KO$_{2}$Yb (P6$_{3}$/mmc) by r2SCAN shifted to the HSE06 gap → E$_{onset}$ (direct absorption, α = 1/μm) 5.14 eV, calculated absorption onset relative to the band gap 0.41 eV, E$_{onset}$ (direct absorption, α = 10/μm) 5.19 eV, direct absorption coefficient at 589 nm 0.00 per μm, ideal solar cell efficiency η (thickness L = 0.5 μm, direct absorption) 0.0 %
Br$_{8}$CsH$_{2}$Pa (P$\bar{1}$) by r2SCAN+rVV10 shifted to the HSE06 gap → E$_{onset}$ (direct absorption, α = 1/μm) 3.68 eV, calculated absorption onset relative to the band gap 0.24 eV, E$_{onset}$ (direct absorption, α = 10/μm) 3.78 eV, direct absorption coefficient at 589 nm 0.00 per μm, ideal solar cell efficiency η (thickness L = 0.5 μm, direct absorption) 0.8 %